First-principles data

r²SCAN + spin-orbit coupling gives electrons in Sc2S3 (P-1) a Seebeck coefficient at 300 K and a carrier concentration of 1e+18 cm⁻³ of -645 μV/K, a Seebeck coefficient at 300 K and a carrier concentration of 1e+19 cm⁻³ of -447 μV/K, a Seebeck coefficient at 300 K and a carrier concentration of 1e+20 cm⁻³ of -250 μV/K and a Seebeck coefficient at 300 K and a carrier concentration of 1e+21 cm⁻³ of -62 μV/K.